Computed values

RbNa2UBr6 (R3) | r2SCAN+U | calculated least direct gap: 2.61 eV | calculated band gap with spin-orbit coupling: 2.42 eV
AlCrP (I4mm) | r2SCAN meta-GGA | calculated least direct gap: 0.51 eV